BaCuPSn (P4/nmm) was studied in r2SCAN+rVV10, where its width of the hyperbolic frequency range equals 0.76 eV and its absorptive part ε2 of the interband dielectric function averaged from 800 to 2500 nm equals 8.0.
LaRuSi3 (I4mm) was studied in DFT-r2SCAN, where its width of the hyperbolic frequency range equals 0.00 eV and its absorptive part ε2 of the interband dielectric function averaged from 800 to 2500 nm equals 29.
IrCu4Zn5 (P4/mmm) was studied in DFT-r2SCAN, where its width of the hyperbolic frequency range equals 0.00 eV and its absorptive part ε2 of the interband dielectric function averaged from 800 to 2500 nm equals 39.
Within DFT-r2SCAN, BaGa4Pd4 (I4/m) is found to have a width of the hyperbolic frequency range of 0.00 eV and an absorptive part ε2 of the interband dielectric function averaged from 800 to 2500 nm of 42.